Calculated properties

compound	space group	case	functional	calculated band gap [eV]	measured
orthorhombic SrInAlTeSe₃	Aem2	-	PBEsol+D3(BJ)	1.2	-
rhombohedral NaAgYInI₆	R3	(0001) plane strained biaxially by +2%, remaining dimensions unchanged	MN15	4.7	-
KLu2NbO6	R3	-	r2SCAN	4.0	-
scheelite lutetium orthoniobate	I4₁/a	-	HSE06	5.5	-
rhombohedral Ba₃Se	R-3m	-	HSE06	0.0	-
tetragonal ordered Sc₀.₅Al₀.₅N	P-4m2	(001) plane strained biaxially by +2%, remaining dimensions unchanged	SCAN	2.5	-
Li2S	Pnma	-1% biaxial strain in the (100) plane	HSE06	4.9	-
hexagonal cupric sulfide (CuS)	P6₃mc	(0001) plane strained biaxially by +2.4%, remaining dimensions unchanged	r2SCAN+D3(BJ)-ATM	0.0	-
rhombohedral CaAl₂P₂	R-3m	same cell size and shape as CaAl₂As₂	N12-SX	0.7	-
monoclinic Be₂Cd₂ZnHgS₆	Cm	-	GW (G0W0 from r2SCAN)	2.5	-
tetragonal K₂RuO₂Cl₄	I4/mmm	-	GW (G0W0 from r2SCAN)	4.2	-
monoclinic Ba₂Fe₂Rh₂BiAs₃	C2	-	r2SCAN+rVV10	0.0	-
tetragonal Ti₂IrNiCu₂Al₂	P-4m2	-	HSE06	0.0	-
cubic Ti₃Sn	Pm-3m	uniaxially strained by +1% along [111]	WC	0.0	-
orthorhombic ordered Ge₀.₂₅Si₀.₇₅	Fmm2	-	vdW-DF2	0.3	-
B3 aluminium phosphide	-	+0.5% biaxial strain parallel to (110)	WC	1.4	unstrained AlP (zincblende, F-43m): band gap 2.45 eV (298 K, indirect)